Computed values

Mg7TiH16 in Fm-3m, neutral Mg vacancy (site 2 of 2), 24-atom cell
functional: HSE06
density of states within about 0.4 eV of the Fermi level: 0.056 states/eV per atom
net spin moment of the cell: 0.872 μB
largest spin moment on one atom: 0.585 μB

ScAgCr2O8 in I-4m2
functional: B3PW91
calculated band gap: 2.4 eV